Computed values

zinc antimonite [P4_2/mbc] was studied in r2SCAN with HSE06 band edges, where its p-type Fermi-level pinning energy relative to the valence band maximum equals 1.42 eV and its n-type Fermi-level limit below the conduction band edge equals 0.37 eV.
Within r2SCAN with HSE06 band edges, chalcopyrite copper aluminium disulphide is found to have a p-type Fermi-level pinning energy relative to the valence band maximum of -0.26 eV and an n-type Fermi-level limit below the conduction band edge of 1.48 eV.
Al4SiO8 [C2/m] was studied in r2SCAN with HSE06 band edges (remark: only lower bounds), where its p-type Fermi-level pinning energy relative to the valence band maximum equals 1.68 eV and its n-type Fermi-level limit below the conduction band edge equals 2.76 eV.
Within r2SCAN with HSE06 band edges, FePS [P2_1/c] is found to have a p-type Fermi-level pinning energy relative to the valence band maximum of 0.69 eV and an n-type Fermi-level limit below the conduction band edge of 0.01 eV.
Within r2SCAN with HSE06 band edges, Sr6Sc2Al4O15 [C2] is found to have a p-type Fermi-level pinning energy relative to the valence band maximum of 1.17 eV and an n-type Fermi-level limit below the conduction band edge of 0.71 eV.
Within r2SCAN with HSE06 band edges, Nb2Pd3Se8 [Pbam] (remark: only lower bounds) is found to have a p-type Fermi-level pinning energy relative to the valence band maximum of -0.52 eV and an n-type Fermi-level limit below the conduction band edge of -0.87 eV.
Ba3P2Se8 [P21/c] was studied in r2SCAN+rVV10 with HSE06 band edges, where its p-type Fermi-level pinning energy relative to the valence band maximum equals -0.12 eV and its n-type Fermi-level limit below the conduction band edge equals 0.40 eV.
Within r2SCAN with HSE06 band edges, LaAlO3 [Cmcm] (remark: only lower bounds) is found to have a p-type Fermi-level pinning energy relative to the valence band maximum of 1.24 eV and an n-type Fermi-level limit below the conduction band edge of 0.15 eV.
double perovskite Ba2CaTeO6 was studied in r2SCAN with HSE06 band edges (remark: only lower bounds), where its p-type Fermi-level pinning energy relative to the valence band maximum equals 0.75 eV.
Ba2CaC6O6N6 [R-3] was studied in r2SCAN with HSE06 band edges, where its p-type Fermi-level pinning energy relative to the valence band maximum equals 1.95 eV and its n-type Fermi-level limit below the conduction band edge equals 1.36 eV.
Li5ReO6 [C2/m] was studied in r2SCAN with HSE06 band edges (remark: only lower bounds), where its p-type Fermi-level pinning energy relative to the valence band maximum equals 1.60 eV and its n-type Fermi-level limit below the conduction band edge equals -1.18 eV.
LiBeP [P4/nmm] was studied in r2SCAN with HSE06 band edges, where its p-type Fermi-level pinning energy relative to the valence band maximum equals -0.72 eV and its n-type Fermi-level limit below the conduction band edge equals 0.33 eV.